Sc/Mo co-substituted rutile TiO2 (2 Sc and 1 Mo per 16 f.u., each replacing one Ti), most stable configuration found, relaxed to zero stress, Fmm2, undistorted rutile cell axes a ≤ b by PBEsol on r2SCAN+rVV10 geometries (remark: not checked against measurements; the rutile cell can't hold a distortion that may lower it; functionals give different space groups) => mean Born effective charge Z*aa of Mo 8.10 e, average Z*bb(Mo) 8.10 e, site-averaged BEC of Mo along c 7.72 e, mean Born effective charge Z*aa of O -2.98 e, average Z*bb(O) -2.98 e, site-averaged BEC of O along c -3.59 e
hydroxylated monoclinic HfO2(-111) slab carrying 2.3 terminal OH groups, 2.3 bridging OH groups and 2.3 H2O molecules per square nanometer of surface, N atom (in C8H25N4Sn; bonded to H, 2 C and Sn) of reacted Sn(NMe2)4 (turned into C8H25N4Sn (with H from the slab, on Hf and O)), areal coverage of 0.76 per square nanometer by PBEsol ΔSCF on r2SCAN+rVV10 geometries (remark: not checked against measurements; other products may be lower) => nitrogen 1s binding energy minus that of nitrogen bonded to 2 carbon atoms and one tin atom in gaseous Sn(NMe2)4 1.29 eV
reaction IrF2* + H* → IrF* + HF* on Si-terminated IrSi(011) (axes b < a < c) precovered with 10.2 F per nm², surface cell area 1.57 nm² by harmonic transition-state theory on rev-vdW-DF2 (remark: this method missed its lab check on clean surfaces' barriers; the surface itself rearranges; the layer rearranges into a lower form than its reference; an adsorbed state may be short-lived; the layer has a lower arrangement that the search missed; the search may have missed a lower arrangement of the layer; may include a further rebuilding of the surface) => log10 of the forward rate coefficient in s⁻¹ per surface site at 200 °C, for unit coverages of the reactants 5.6, log10 of the forward rate coefficient in s⁻¹ per surface site at 300 °C, for unit coverages of the reactants 7.2, log10 of the forward rate coefficient in s⁻¹ per surface site at 400 °C, for unit coverages of the reactants 8.4
gaseous SOI2, name: diiodooxosulfur by binary-encounter-Bethe (BEB) theory on Hartree-Fock orbitals with an ωB97M-V threshold (remark: not checked against measurements) => kiz (Maxwellian, Te = 2 eV) 5.5e-16 m³/s